Computed values

compound & system & theory & remark & thermochemical threshold Eth(0 K) [eV] \\
\hline
the gas-phase dissociative electron attachment e⁻ + Ta(OH)3 → Ta(OH)2 + OH⁻ & - & ωB97M-V//ωB97X-D3(BJ) & not checked against measurements; a ground state's spin is unsure & 3.52 \\
the gas-phase dissociative ionization e⁻ + TaOF3 → TaOF2⁺ + F + 2 e⁻ & - & CCSD(T)//ωB97X-D3(BJ) & not checked against measurements & 15.50 \\
the gas-phase dissociative ionization e⁻ + iPrCp → C8H10 (SMILES CC(C)C1=CC=C[C]1) + H⁺ + 2 e⁻ & parent molecule: isopropylcyclopentadienyl radical & PBE0-D3(BJ)//ωB97X-D3(BJ) & not checked against measurements & 18.37 \\
gas-phase dissociative ionization e⁻ + Si(vinyl)F → Si(vinyl)⁺ + F + 2 e⁻ & - & CCSD(T)//ωB97X-D3(BJ) & not checked against measurements & 13.10 \\
the gas-phase dissociative electron attachment e⁻ + ZrF3(OH) → ZrF3⁻ + OH & - & CCSD(T)//ωB97X-D3(BJ) & not checked against measurements & 4.47 \\
gas-phase dissociative ionization e⁻ + THF → C4H7O (SMILES [CH]1CCCO1) + H⁺ + 2 e⁻ & parent molecule: tetrahydrofuran & r2SCAN-D4//ωB97X-D3(BJ) & - & 17.31 \\
gas-phase dissociative electron attachment e⁻ + HfI(NMe2)2 → Hf(NMe2)2⁻ + I & - & r2SCAN-D4//ωB97X-D3(BJ) & not checked against measurements; includes a large, rough spin-orbit shift & 3.87 \\
the gas-phase ion-pair formation e⁻ + SiH2F(NsBu2) → SiH2F⁻ + NsBu2⁺ (rearranged) + e⁻ & - & r2SCAN-D4//ωB97X-D3(BJ) & not checked against measurements & 7.12 \\
the gas-phase dissociative electron attachment e⁻ + Mo(acac)2 → Mo(acac) + acac⁻ & acac: acetylacetonato & PBE0-D3(BJ)//ωB97X-D3(BJ) & not checked against measurements; a ground state's spin is unsure & 2.77 \\
the gas-phase ion-pair formation e⁻ + AlHBr → AlBr⁺ + H⁻ + e⁻ & - & ωB97M-V//ωB97X-D3(BJ) & not checked against measurements & 9.69 \\
polar dissociation of an isolated MoHCl4 molecule to MoCl4⁺ and H⁻ by electron impact & - & r2SCAN-D4//ωB97X-D3(BJ) & not checked against measurements & 9.30 \\
dissociative ionization of gas-phase TiClBr3 by electron impact to give TiClBr2⁺ + Br + 2e⁻ & - & B2GP-PLYP-D3(BJ)//ωB97X-D3(BJ) & not checked against measurements & 11.95 \\
the gas-phase dissociative ionization e⁻ + SiF3(NMe2) → SiF2(NMe2) + F⁺ + 2 e⁻ & - & B2GP-PLYP-D3(BJ)//ωB97X-D3(BJ) & not checked against measurements & 24.28 \\
gas-phase dissociative ionization e⁻ + MoMeF4 → MoF4⁺ + CH3 + 2 e⁻ & - & B2GP-PLYP-D3(BJ)//ωB97X-D3(BJ) & not checked against measurements & 11.31 \\
gas-phase reaction e + InH3(PH3) → PH3⁺ + InH3 + 2e & - & CCSD(T)//ωB97X-D3(BJ) & not checked against measurements & 10.20 \\
electron-induced loss of a singly charged bromine cation from gas-phase SiClBr3 leaving neutral SiClBr2 and 2 free electrons & - & ωB97M-V//ωB97X-D3(BJ) & not checked against measurements & 15.51 \\
gas-phase dissociative ionization e⁻ + PhCN → C7H4N⁺ (SMILES N#Cc1[c]cccc1) + H + 2 e⁻ & parent molecule: benzonitrile & ωB97M-V//ωB97X-D3(BJ) & - & 13.79 \\
gas-phase dissociative ionization e⁻ + GeMe3(NC4H8) → GeMe2(NC4H8)⁺ + CH3 + 2 e⁻ & ligand: pyrrolidino & PBE0-D3(BJ)//ωB97X-D3(BJ) & not checked against measurements & 8.76 \\
electron attachment to an isolated Ge(NH2)2 molecule with dissociation into neutral Ge(NH2) and the NH2⁻ anion & - & CCSD(T)//ωB97X-D3(BJ) & not checked against measurements & 2.89 \\
gas-phase dissociative ionization e⁻ + SnCl3(NMe2) → SnCl2(NMe2) + Cl⁺ + 2 e⁻ & - & ωB97M-V//ωB97X-D3(BJ) & not checked against measurements & 16.28 \\
polar dissociation of an isolated HfH2Cl2 molecule to HfH2Cl⁺ and Cl⁻ by electron impact & - & CCSD(T)//ωB97X-D3(BJ) & not checked against measurements & 9.40 \\
gas-phase DEA channel CF3CH2CH3 + e⁻ → CF3CH2⁻ + CH3 & parent molecule: 1,1,1-trifluoropropane & CCSD(T)//ωB97X-D3(BJ) & not checked against measurements & 2.55 \\
electron-induced loss of a singly charged hydrogen cation from gas-phase WH2F3 leaving neutral WHF3 and 2 free electrons & - & B2GP-PLYP-D3(BJ)//ωB97X-D3(BJ) & not checked against measurements & 15.68 \\
the gas-phase dissociative electron attachment e⁻ + Mo(NtBu)2Br2 → Mo(NtBu)Br2 + NtBu⁻ & - & ωB97M-V//ωB97X-D3(BJ) & not checked against measurements; the double hybrid and the other functionals disagree & 3.91 \\